Computed values

[PBEsol] monoclinic HfBaAs2 (space group C2/m): calculated energy gap = 0.00 eV
[r2SCAN] orthorhombic Ta4Ti4C7N (space group Fdd2), far configuration: closest separation of the N atom pair = 5.381 Å
[HSE06+D3] monoclinic ordered Hf0.4Zr0.6S1.4Se0.6 (space group Cm), free-standing 2D crystal, 1L: cleavage energy Ecl = 0.23 J m-2
[EAM (force field)] MgPt8 (space group I4/mmm), (110) surface, 5.9 Å film: surface energy σ = 2.56 J m-2
[rVV10] triclinic AuSb2F12 (space group P-1), neutral fluorine-site vacancy (V_{F}) (site 2 of 6), 30 atoms/cell (remark: doubtful: a label or description may not fit the structure that was computed): DOS near EF (about ±0.4 eV) = 0.209 states/eV per atom
[PET-OMat-S (machine-learned potential)] Sc3ZnGa3Ge2 (space group P-62m): atomic volume = 18.1 Å3/atom
[HSE06] CoNi (space group R-3m), (10-11) surface, 8.5 Å film: work function φ = 4.12 eV
[vdW-DF2] Sn2TaS4Se2, free-standing 2D crystal: work function φ = 5.72 eV
[BEEF-vdW] Ca3Cu3Zn8 (space group C2/m), Ga substituting for Zn (5-fold site), 1 in 16: DOS near EF (about ±0.4 eV) = 0.429 states/eV per atom
[HSE06] rhombohedral Al4Pd3Ir (space group R3), substitutional platinum on the iridium site (Pt_{Ir}), substituted fraction x = 1/4: DOS near EF (about ±0.4 eV) = 0.300 states/eV per atom
[HLE17] Ta6WC7 (space group C2/m), (100) surface, 9.8 Å film: calculated energy gap = 0.00 eV
[HSE06] (100) orthorhombic AgScSe2 surface (space group P2_12_12_1), 4.0 Å thick film: calculated energy gap = 2.73 eV
[HSE06] (100) tetragonal ordered NaIn0.5Ga0.5Se2 surface (space group I-4), 13.4 Å thick film: average nearest-neighbor distance = 2.535 Å, extent of the slab's atomic coordinates along the surface normal = 13.18 Å, shortest interatomic distance d_min = 2.310 Å
[sX-LDA] monoclinic GaCsSe2 (space group C2/c): calculated largest Eg near the Fermi energy = 2.846 eV, calculated energy of the lowest unoccupied state relative to the highest occupied state = 2.846 eV
[MACE-MPA-0 (machine-learned potential)] (100) tetragonal NiPtFeMo surface (space group I-4m2), 5.4 Å thick film: surface energy σ = 2.37 J m-2
[HSE06+D3(BJ)] rhombohedral ordered W0.8Mo0.2S2 (space group R3m), neutral tungsten-site vacancy (V_{W}) (site 4 of 4), 45 atoms per supercell, pure elements as reference (remark: doubtful: it includes the strain energy of another functional's geometry): formation enthalpy = 6.86 eV
[HSE06] (11-20) trigonal ordered Ga0.5Al0.5P0.5As0.5 surface (space group P3m1), 3.9 Å thick film: electron affinity = 3.47 eV
[LDA] (010) orthorhombic Cd3S2Te surface (space group Imm2), 12.8 Å thick film: electron affinity = 4.60 eV
[PBEsol] Ti6CoCu5 (space group Cmm2), (010) surface, 12.9 Å film: work function φ = 4.32 eV
[WC] (100) tetragonal Co3Ti surface (space group I4/mmm), 7.1 Å thick film (remark: doubtful: it includes the strain energy of another functional's geometry): surface energy σ = 3.01 J m-2
[r2SCAN] trigonal Sn2ZrSe6 (space group P-31m), free-standing 2D crystal, 1L (remark: doubtful: it includes the strain energy of another functional's geometry): formation energy per atom = -0.73 eV per atom
[r2SCAN+SOC] orthorhombic Sc4As3S (space group Cmmm), neutral sulfur-site vacancy (V_{S}), 32 atoms/cell: DOS near EF (about ±0.4 eV) = 0.282 states/eV per atom
[SOGGA] (100) tetragonal Pd2Pt2Sr2P3 surface (space group I-4m2), 8.3 Å thick film: DOS near EF (about ±0.2 eV) = 0.467 states/eV per atom
[r2SCAN-L] orthorhombic RhNbAs2 (space group Pnma), substitutional gold on the rhodium site (Au_{Rh}), substituted fraction x = 1/8 (remark: doubtful: it includes the strain energy of another functional's geometry): ΔE_sub = 1.27 eV